Simulation summary

Crystal, Symmetry, System, Method, Lowest optical phonon at the zone centre (negative if imaginary) [cm⁻¹]
niobium disulphide, P63/mmc, -, LDA, 44.92
AgSn3, P-6m2, -, MACE-MPA-0 (machine-learned potential), 13.71
zincblende Si0.5Ge0.5, -, "(001) biaxial strain, ε = +1%", MACE-MPA-0 (machine-learned potential), 307.2
Ba2ScTaO6 (barium scandium tantalum oxide), Pmm2, "(010) biaxial strain, ε = -3%", PBEsol, 84.82